ordered As2Se1.5Te1.5 (space group Cm, monoclinic), -3% equibiaxial strain in (100)
functional: evGW@r2SCAN
calculated band gap: 0.67 eV
experimental value: unstrained As2Se1.5Te1.5 (alloy, amorphous): optical gap 0.94 eV (optical absorption edge)